DFT results

| formula | space group | case | functional | result |
|---|---|---|---|---|
| MnFe5CoNi | #71 | - | r2SCAN | electronic density of states near the Fermi level (within about 0.4 eV) 0.674 states/eV per atom; spin polarization P close to the Fermi level -47.99 %; largest atomic spin magnetic moment 2.987 μB |
| rutile VO2 | #136 | P_O center, 1-in-16 replacement | r2SCAN | electronic density of states near the Fermi level (within about 0.4 eV) 0.290 states/eV per atom; spin polarization P close to the Fermi level 94.30 %; net μ_spin per cell 7 μB; largest atomic spin magnetic moment 1.102 μB |
| WFeCo2 | #123 | Mn_Fe center, 1-in-8 replacement | r²SCAN+rVV10 | electronic density of states near the Fermi level (within about 0.4 eV) 0.563 states/eV per atom; spin polarization P close to the Fermi level -18.43 %; net μ_spin per cell 16.29 μB; largest atomic spin magnetic moment 2.260 μB |
| trilayer nickelate La4Ni3O8 | - | Ru_Ni center (site 1 of 2), 1-in-6 replacement | PBEsol | electronic density of states near the Fermi level (within about 0.4 eV) 0.361 states/eV per atom; spin polarization P close to the Fermi level -49.76 %; net μ_spin per cell 3.993 μB; largest atomic spin magnetic moment 1.070 μB |
| MgCu2-type LaAl2 | - | - | r²SCAN+SOC | electronic density of states near the Fermi level (within about 0.4 eV) 0.553 states/eV per atom |
| TaVSi | #62 | - | PBEsol | electronic density of states near the Fermi level (within about 0.4 eV) 0.442 states/eV per atom |
| Mg2Sc6N | #225 | - | LDA | electronic density of states near the Fermi level (within about 0.4 eV) 1.131 states/eV per atom |
| Mg2Ga | #157 | - | HSE06 | electronic density of states near the Fermi level (within about 0.4 eV) 0.276 states/eV per atom |
| SnW2MoS8 | #25 | Sb_W center (site 1 of 2), 1-in-4 replacement | TM | electronic density of states near the Fermi level (within about 0.4 eV) 0.300 states/eV per atom |
| ZrPt3S2Se6 | #156 | neutral Li_i center, periodic cell with 36 atoms | LDA | electronic density of states near the Fermi level (within about 0.4 eV) 0.272 states/eV per atom |
| Ba2Au3Ge | #25 | Pd_Au center (next to 3 Au), doped with 8.33% palladium | vdW-DF3-opt1 | electronic density of states near the Fermi level (within about 0.4 eV) 0.554 states/eV per atom |
| CoPdGe4 | R-3m | Ru substituting for Co, 1 in 4 | HSE06 | electronic density of states near the Fermi level (within about 0.4 eV) 0.254 states/eV per atom |